Computed values

freestanding SnO2 thin film with (001) surfaces and 6 cation layers derived from the orthorhombic α-PbO2-type structure (Pbcn), indexed on a 4.7 × 5.7 × 5.2 Å cell, 2×1 cell, with 3 HF taken up on each face per 54 Å² cell by r2SCAN+rVV10 (remark: not checked against measurements) -> interlayer separation Δz between cation planes 1 and 2 (plane 1 at the surface, two-face average) 2.640 angstrom, interlayer separation Δz between cation planes 2 and 3 (plane 1 at the surface, two-face average) 2.613 angstrom, interlayer separation Δz between cation planes 3 and 4 (plane 1 at the surface, two-face average) 2.617 angstrom
unsupported 6-cation-layer Hf0.5Zr0.5O2 (100) slab cleaved from the centrosymmetric orthorhombic Pbcn phase, indexed on a 4.9 × 5.7 × 5.2 Å cell, Hf and Zr in alternate planes, with 1 × (O replaced by NH) on each face per 30 Å² cell by r2SCAN+rVV10 (remark: not checked against measurements; it may have no barrier to the lower form; only metastable) -> interlayer separation Δz between cation planes 1 and 2 (plane 1 at the surface, two-face average) 2.231 angstrom, interlayer separation Δz between cation planes 2 and 3 (plane 1 at the surface, two-face average) 2.519 angstrom, interlayer separation Δz between cation planes 3 and 4 (plane 1 at the surface, two-face average) 2.454 angstrom
unsupported 8-cation-layer (101) slab cleaved from ferroelectric o-HfO2 (Pca21), polar axis c, with 1 × (O replaced by 2 Cl) on each face per 36 Å² cell by r2SCAN+rVV10 (remark: not checked against measurements; it may have no barrier to the lower form; only metastable) -> distance between cation planes 1 and 2, counting from the positively polarised side 1.599 angstrom, distance between cation planes 2 and 3, counting from the positively polarised side 1.885 angstrom, distance between cation planes 3 and 4, counting from the positively polarised side 1.874 angstrom, distance between cation planes 4 and 5, counting from the positively polarised side 1.841 angstrom, distance between cation planes 5 and 6, counting from the positively polarised side 1.819 angstrom, distance between cation planes 6 and 7, counting from the positively polarised side 1.921 angstrom
P-3m1 hexagonal La2O3 (10-11) film, free-standing, 6 cation layers, indexed on a 3.9 × 3.9 × 6.1 Å cell, 2×1 cell, with 5 H2O taken up on each face per 55 Å² cell by r2SCAN+rVV10 (remark: not checked against measurements) -> interlayer separation Δz between cation planes 1 and 2 (plane 1 at the surface, two-face average) 3.133 angstrom, interlayer separation Δz between cation planes 2 and 3 (plane 1 at the surface, two-face average) 2.932 angstrom, interlayer separation Δz between cation planes 3 and 4 (plane 1 at the surface, two-face average) 3.002 angstrom
isolated slab with 6 metal-atom layers built from bulk P42/nmc ZrO2 in the (001) orientation, indexed on a 3.6 × 3.6 × 5.2 Å cell, with 1 NH3 taken up on each face per 26 Å² cell by r2SCAN+rVV10 (remark: not checked against measurements; the film left that phase as it relaxed, and what it became depends on the search) -> interlayer separation Δz between cation planes 1 and 2 (plane 1 at the surface, two-face average) 2.692 angstrom, interlayer separation Δz between cation planes 2 and 3 (plane 1 at the surface, two-face average) 2.690 angstrom, interlayer separation Δz between cation planes 3 and 4 (plane 1 at the surface, two-face average) 2.685 angstrom